DFT results

[r2SCAN molecular dynamics] reconstructed clean m-HfO₂(001) surface, subsequently with O exchanged for 2 Br (0.9 per nm²), recoil ejection of Hf from the surface, surface-normal outward recoil, Hf with 5 Hf-O / 1 Hf-Br bonds to the surface, 1.92 Å below the topmost atom, lateral cell 1.06 nm², 0 K (remark: not checked against measurements; may be off, as the trajectory didn't conserve energy well; it probably has to squeeze past another atom; a weaker kick sends it skimming sideways, and might free it in the end; from the kinematics of one elastic head-on hit from behind, so not a sputtering threshold): minimum He ion energy to give the threshold recoil = 170 eV, minimum Ne ion energy to give the threshold recoil = 39.9 eV, minimum Ar ion energy to give the threshold recoil = 24.4 eV, minimum Kr ion energy to give the threshold recoil = 16.8 eV, minimum Xe ion energy to give the threshold recoil = 14.9 eV, minimum electron energy to give the threshold recoil = 702 keV